ordered Sn0.25Ge0.5Si0.25 [I-42d, no. 122]
functional: Boltzmann equation in the hybrid HSE06
max-to-min anisotropy ratio of the phonon thermal conductivity at 300 K from HSE06 BTE calculations: 1.16
min. principal κL (300 K, BTE, HSE06): 27.20 W m-1 K-1
mean relative phonon linewidth at 300 K (HSE06): 0.2 %
average κL at 300 K (HSE06, BTE): 30.04 W m-1 K-1

3R-AgAlO2
functional: HSE06 with spin-orbit coupling where it matters, at 300 K
density of states effective mass of holes calculated with the HSE06 hybrid functional: 9.11 mₑ